First-principles data

ZnHgS2 [Pmn21], -0.75% biaxial strain parallel to (001)
functional: DFT-HSE06
lattice constant a: 3.981 Å
lattice constant b: 6.960 Å
lattice constant c: 6.883 Å
density: 5.747 g/cm³
mean distance to the nearest neighbour: 2.395 Å
shortest distance from Zn to its first shell of neighbours: 2.365 Å

NaBO2 [I-42d]
functional: DFT-PBEsol
mean electron mass: 0.56 electron masses

PdPtCl6 [R-3]
functional: PET-MAD-S 1.6 (machine-learned potential)
energy of formation: -0.57 eV per atom

VAl2 [Cmmm], in the unit cell of TiAl2
functional: DFT-HSE06
density of states within about 0.2 eV of the Fermi level: 0.462 states/eV per atom